Calculated properties

hafnium zirconate (Pc, monoclinic), N on the O site, on the O site with 2 Hf + 1 Zr neighbours at a mean 2.11 Å, net spin 0 μB at charge +1 and 1 μB at charge 0 | DFT-HSE06 (remark: a lower electronic state was found; one charge is never the lowest (negative U); from an extrapolated curve; such values missed their lab check) | Franck–Condon shift d$_{FC}$ in charge state 0, from the geometry of charge state +1 4.23 eV
monoclinic hafnium(IV) oxide, complex formed by an O vacancy defect and the H interstitial, on the O site with 3 Hf neighbours at a mean 2.08 Å, net spin 0 μB at charge +1 and 1 μB at charge 0 | DD-r2SCAN (remark: one charge is never the lowest (negative U); from an extrapolated curve; such values missed their lab check) | Franck–Condon shift d$_{FC}$ in charge state 0, from the geometry of charge state +1 0.85 eV | electron–phonon coupling strength (Huang–Rhys factor) in charge state 0, from the geometry of charge state +1 22
low quartz (silicon(IV) oxide), complex formed by Mg on the Si site and an O vacancy defect, net spin 0 μB at charge 0 and 1 μB at charge -1, in a metastable form at charge -1 | HISS (remark: from an extrapolated curve; such values missed their lab check) | Franck–Condon shift d$_{FC}$ in charge state -1, from the geometry of charge state 0 4.19 eV
β-trisilicon tetranitride (P6$_3$/m, hexagonal), complex formed by Ge on the Si site and the H interstitial, net spin 1 μB at charge 0 and 0 μB at charge -1 | DFT-HSE06 (remark: it has rearranged away from the named sites; one charge is never the lowest (negative U); such values missed their lab check) | Franck–Condon shift d$_{FC}$ in charge state 0, from the geometry of charge state -1 1.03 eV | electron–phonon coupling strength (Huang–Rhys factor) in charge state 0, from the geometry of charge state -1 26 | effective phonon energy at charge 0, 0/-1 configuration coordinate 34 meV | Franck–Condon shift d$_{FC}$ in charge state -1, from the geometry of charge state 0 1.17 eV | electron–phonon coupling strength (Huang–Rhys factor) in charge state -1, from the geometry of charge state 0 30 | effective phonon energy at charge -1, 0/-1 configuration coordinate 34 meV
anatase (titanium(IV) oxide), vanadium on the Ti site, net spin 0 μB at charge +1 and 1 μB at charge 0 | DFT-r2SCAN (remark: such values missed their lab check) | Franck–Condon shift d$_{FC}$ in charge state +1, from the geometry of charge state 0 0.77 eV | electron–phonon coupling strength (Huang–Rhys factor) in charge state +1, from the geometry of charge state 0 14 | effective phonon energy at charge +1, +1/0 configuration coordinate 44 meV | Franck–Condon shift d$_{FC}$ in charge state 0, from the geometry of charge state +1 0.79 eV | electron–phonon coupling strength (Huang–Rhys factor) in charge state 0, from the geometry of charge state +1 14 | effective phonon energy at charge 0, +1/0 configuration coordinate 45 meV
sapphire (aluminum(III) oxide), Ni on the Al site, net spin 0 μB at charge +1 and 1 μB at charge 0 | DFT-HSE06 (remark: such values missed their lab check) | Franck–Condon shift d$_{FC}$ in charge state +1, from the geometry of charge state 0 1.13 eV | electron–phonon coupling strength (Huang–Rhys factor) in charge state +1, from the geometry of charge state 0 15 | effective phonon energy at charge +1, +1/0 configuration coordinate 67 meV | Franck–Condon shift d$_{FC}$ in charge state 0, from the geometry of charge state +1 1.22 eV | electron–phonon coupling strength (Huang–Rhys factor) in charge state 0, from the geometry of charge state +1 16 | effective phonon energy at charge 0, +1/0 configuration coordinate 68 meV
diamond cubic Si (Fd-3m), interstitial F next to interstitial O, net spin 1 μB at charge 0 and 0 μB at charge -1, in a metastable form at charge 0 | DD-r2SCAN (remark: one charge is never the lowest (negative U); from an extrapolated curve; such values missed their lab check) | Franck–Condon shift d$_{FC}$ in charge state 0, from the geometry of charge state -1 0.25 eV | electron–phonon coupling strength (Huang–Rhys factor) in charge state 0, from the geometry of charge state -1 9.8
gallium mononitride, complex formed by Ca on the Ga site and Mn on the Ga site, net spin 4 μB at charge -1 and 5 μB at charge -2 | DFT-HSE06 (remark: the pair isn't bound at some charges; such values missed their lab check) | Franck–Condon shift d$_{FC}$ in charge state -1, from the geometry of charge state -2 0.71 eV | electron–phonon coupling strength (Huang–Rhys factor) in charge state -1, from the geometry of charge state -2 13 | effective phonon energy at charge -1, -1/-2 configuration coordinate 48 meV | Franck–Condon shift d$_{FC}$ in charge state -2, from the geometry of charge state -1 0.76 eV | electron–phonon coupling strength (Huang–Rhys factor) in charge state -2, from the geometry of charge state -1 15 | effective phonon energy at charge -2, -1/-2 configuration coordinate 45 meV
4H-carborundum, complex formed by B on the C site and a Si vacancy defect, on the hexagonal site of C and the quasi-cubic site of Si, net spin 1 μB at charge -2 and 0 μB at charge -3 | DFT-HSE06 (remark: the same atoms are lower as another defect; such values missed their lab check) | Franck–Condon shift d$_{FC}$ in charge state -2, from the geometry of charge state -3 0.31 eV | electron–phonon coupling strength (Huang–Rhys factor) in charge state -2, from the geometry of charge state -3 4.2 | effective phonon energy at charge -2, -2/-3 configuration coordinate 62 meV | Franck–Condon shift d$_{FC}$ in charge state -3, from the geometry of charge state -2 0.34 eV | electron–phonon coupling strength (Huang–Rhys factor) in charge state -3, from the geometry of charge state -2 4.5 | effective phonon energy at charge -3, -2/-3 configuration coordinate 67 meV
h-boron nitride, antisite B on the N sublattice, net spin 0 μB at charge 0 and 1 μB at charge -1 | HISS (remark: such values missed their lab check) | Franck–Condon shift d$_{FC}$ in charge state 0, from the geometry of charge state -1 0.42 eV | electron–phonon coupling strength (Huang–Rhys factor) in charge state 0, from the geometry of charge state -1 8.0 | effective phonon energy at charge 0, 0/-1 configuration coordinate 41 meV | Franck–Condon shift d$_{FC}$ in charge state -1, from the geometry of charge state 0 0.38 eV | electron–phonon coupling strength (Huang–Rhys factor) in charge state -1, from the geometry of charge state 0 7.5 | effective phonon energy at charge -1, 0/-1 configuration coordinate 38 meV
monoclinic indium gallium zinc oxide (P2/m, monoclinic), complex formed by Li on the Zn site and Li on the Zn site, with its cations ordered, net spin 1 μB at charge -1 and 0 μB at charge -2 | DFT-HSE06 (remark: the pair isn't bound at some charges; from an extrapolated curve; such values missed their lab check) | Franck–Condon shift d$_{FC}$ in charge state -1, from the geometry of charge state -2 1.33 eV | electron–phonon coupling strength (Huang–Rhys factor) in charge state -1, from the geometry of charge state -2 50
cubic diamond (carbon), complex formed by a Ge substitutional and a Mg substitutional, net spin 1 μB at charge -1 and 0 μB at charge -2 | DFT-HSE06 (remark: it has rearranged away from the named sites; the pair isn't bound at some charges; such values missed their lab check) | Franck–Condon shift d$_{FC}$ in charge state -1, from the geometry of charge state -2 0.37 eV | electron–phonon coupling strength (Huang–Rhys factor) in charge state -1, from the geometry of charge state -2 6.0 | effective phonon energy at charge -1, -1/-2 configuration coordinate 61 meV | Franck–Condon shift d$_{FC}$ in charge state -2, from the geometry of charge state -1 0.43 eV | electron–phonon coupling strength (Huang–Rhys factor) in charge state -2, from the geometry of charge state -1 6.5 | effective phonon energy at charge -2, -1/-2 configuration coordinate 66 meV